Calculated properties

compound & space group & system & functional & result \\
\hline
GaAlPSb & No. 26 & - & PBEsol & softest optical mode frequency at q = 0 (negative if unstable) 49.67 cm^-1 \\
Mg$_{2}$Hg$_{3}$Se$_{3}$Te$_{2}$ & No. 160 & biaxially strained by -1.5% in the (0001) plane & PET-OMAD-S+D3(BJ) (machine-learned potential) & average volume per atom 28.6 Å³/atom \\